DFT results

Q: What does HISS give for a complex of a F interstitial defect and a substitutional Zn impurity in silicon (total spin moment of 1 μB in the 0 charge state and 0 μB in the -1 charge state) (remark: such values missed their lab check)?
A: The emission width at 0 K (electron capture at charge 0) is 0.18 eV and the emission width at 0 K (hole capture at charge -1) is 0.14 eV.

Task: estimate the HSE06 result for an Ag-on-Zr substitution in monoclinic zirconia [P2₁/c] (total spin moment of 0 μB in the -1 charge state and 1 μB in the -2 charge state) (remark: such values missed their lab check).
Answer: emission width at 0 K (electron capture at charge -1) 0.54 eV

Q: What does HISS give for a Zn-on-Si substitution in 3C-silicon carbide (total spin moment of 1 μB in the -1 charge state and 0 μB in the -2 charge state) (remark: such values missed their lab check)?
A: The emission width at 0 K (electron capture at charge -1) is 0.42 eV and the emission width at 0 K (hole capture at charge -2) is 0.36 eV.

Q: What does HISS give for an Ag-on-Al substitution in α-alumina (total spin moment of 2 μB in the 0 charge state and 1 μB in the -1 charge state) (remark: such values missed their lab check)?
A: The emission width at 0 K (hole capture at charge -1) is 0.65 eV.

Task: estimate the HISS result for a complex of a H interstitial defect and a N vacancy defect in beta-silicon nitride (N site type: 3 × Si at mean 1.73 Å, spin polarization 0 μB at q = 0 and 1 μB at q = -1, metastable minimum used for q = -1) (remark: one charge is never the lowest (negative U); such values missed their lab check).
Answer: emission width at 0 K (hole capture at charge -1) 0.57 eV

Q: What does DD-r2SCAN give for a vacancy of O next to a vacancy of Zr in HfZrO4 [Pc] (on the O site with 1 Hf + 2 Zr neighbours at a mean 2.11 Å, net spin 1 μB at charge -1 and 0 μB at charge -2) (remark: one charge is never the lowest (negative U); such values missed their lab check)?
A: The emission width at 0 K (electron capture at charge -1) is 0.59 eV.

Task: estimate the HISS result for Sb on Si's site in Si2N2O [Cmc21] (net spin 1 μB at charge -2 and 0 μB at charge -3, in a metastable form at charge -3) (remark: one charge is never the lowest (negative U); the same atoms are lower as another defect; such values missed their lab check).
Answer: emission width at 0 K (hole capture at charge -3) 0.58 eV

Q: What does HSE06 give for Ti on Hf's site in HfSiO4 [I41/amd] (net spin 1 μB at charge -1 and 2 μB at charge -2) (remark: such values missed their lab check)?
A: The emission width at 0 K (hole capture at charge -2) is 0.56 eV.

Task: estimate the DD-r2SCAN result for Be on Al's site next to a vacancy of N in wurtzite AlN [P63mc] (net spin 1 μB at charge +1 and 0 μB at charge 0) (remark: such values missed their lab check).
Answer: emission width at 0 K (electron capture at charge +1) 0.58 eV and emission width at 0 K (hole capture at charge 0) 0.57 eV

Q: What does r²SCAN give for Nb on Hf's site next to interstitial H in monoclinic HfO2 [P21/c] (net spin 1 μB at charge -1 and 2 μB at charge -2, in a metastable form at charge -1) (remark: the pair isn't bound at some charges; the host also self-traps holes; such values missed their lab check)?
A: The emission width at 0 K (hole capture at charge -2) is 0.52 eV.

Q: What does HISS give for a Bi-on-Ga substitution in gallium arsenide (total spin moment of 1 μB in the +1 charge state and 0 μB in the 0 charge state) (remark: such values missed their lab check)?
A: The emission width at 0 K (electron capture at charge +1) is 0.12 eV and the emission width at 0 K (hole capture at charge 0) is 0.12 eV.

Task: estimate the DD-r2SCAN result for a Mo-on-Ga substitution in gallium phosphide (total spin moment of 1 μB in the 0 charge state and 0 μB in the -1 charge state) (remark: such values missed their lab check).
Answer: emission width at 0 K (electron capture at charge 0) 0.12 eV and emission width at 0 K (hole capture at charge -1) 0.12 eV

Q: What does r²SCAN give for a complex of a Ge vacancy defect and a Ga-on-Si substitution in zinc-blende Si₀.₅Ge₀.₅ [F4̄3m] (ordered-alloy cell, N↑ − N↓ equivalent to 1 μB with defect charge 0 and 2 μB with defect charge -1) (remark: the same atoms are lower as another defect; the spin is unsure; such values missed their lab check)?
A: The emission width at 0 K (electron capture at charge 0) is 0.09 eV and the emission width at 0 K (hole capture at charge -1) is 0.03 eV.

Task: estimate the HSE06 result for a Cr-on-Ti substitution in rutile titanium dioxide [P4₂/mnm] (total spin moment of 2 μB in the 0 charge state and 3 μB in the -1 charge state) (remark: depends on the cell's size; such values missed their lab check).
Answer: emission width at 0 K (electron capture at charge 0) 0.50 eV